## potassium hexafluorouranate(IV) in P-62m, #189
r²SCAN+rVV10 results
net magnetization: 0.00 Bohr magnetons per atom

## Ti8N5 in P-4m2, #115
r2SCAN results
remark: −2.98 eV on another face
Cl adsorption energy (r2SCAN): -2.702 eV

## Ni4Co25 in I-43m, #217
r2SCAN results
computed energy band gap: 0.00 eV

## Ti2HfN3 in C2/m, #12
r2SCAN results
cell volume per atom: 10.3 Å³/atom

## Sn2Cd2Sb3As(110) in C2, #5
r2SCAN results
surface energy per unit area: 0.50 J/m2

## Mo3WSe8 in P-6m2, #187
r²SCAN+rVV10 results
rigidity modulus: 36 GPa
Young's modulus: 86 GPa

## gallium iodate(10-11) in P6_3, #173
r2SCAN results
remark: may be polar
surface energy per unit area: 0.68 J/m2

## MgGeTeO6 in P-31c, #163
r2SCAN results
net magnetization: 0.00 Bohr magnetons per atom

## manganese metagermanate ilmenite
r²SCAN+U results
net magnetization: 0.00 Bohr magnetons per atom

## Al13Mn2 in P-1, #2
r2SCAN results
bulk modulus B0: 86 GPa

## Al4Ga2O9 in P-3c1, #165
r2SCAN results
contribution of {0001} to the surface area of the equilibrium crystal shape (ECS): 21.5 %

## CoNbB3(010) in Cmcm, #63
r2SCAN results
remark: on (010), C next to Co, H to B and Co
CH4 dissociated-state energy with the fragments next to each other (r2SCAN meta-GGA): 0.51 eV

## Hf4N5(31-2) in C2/m, #12
r2SCAN results
surface energy per unit area: 1.51 J/m2

## CdZn4S5 in P3m1
HSE06+D3 results
cell volume per atom: 20.2 Å³/atom

## Ga2AuTi(101) in P4/mmm, #123
r2SCAN results
surface energy per unit area: 1.35 J/m2

## PbAl2O4 in Ama2, (011) surface
r2SCAN results
surface energy per unit area: 1.22 J/m2

## Pt4CaSi2(001) in Pnma, #62
r2SCAN results
surface energy per unit area: 1.11 J/m2

## Mg5Rh3 in P4/mmm
r²SCAN+rVV10 results
rigidity modulus: 48 GPa
Young's modulus: 121 GPa

## In2BaSe4 in Fddd, #70, cobalt substituting for indium (Co_In)
r²SCAN+rVV10, against HSE06's band edges results
depth of the donor charge transition level from the CBM: 2.38 eV
acceptor ionization energy ΔEA from the valence band edge: 1.24 eV
min(ET − EV, EC − ET) for the deepest defect level: 1.24 eV

## Lu2Ni2Pb in Cmmm
r2SCAN results
formation enthalpy: -0.51 eV/atom

## V6GeSi in Pm-3, #200
r2SCAN results
crystallographic density Dx: 6.48 g/cm³
energy above the convex hull of competing phases: -1 meV/atom
E_coh per atom: 5.02 eV/atom
DOS at EF: 1.13 per eV per atom

## brannerite-type manganese metavanadate in C2/m, #12
r2SCAN results
remark: the magnetic order is undecided
net magnetization: 0.00 Bohr magnetons per atom

## Zr3Sc2N4(20-3) in C2/m, #12
r2SCAN results
work function Φ: 2.68 eV

## AlIr2 in Pnma, #62
r2SCAN results
crystallographic density Dx: 16.45 g/cm³
energy above the convex hull of competing phases: 121 meV/atom
E_coh per atom: 6.52 eV/atom
DOS at EF: 0.59 per eV per atom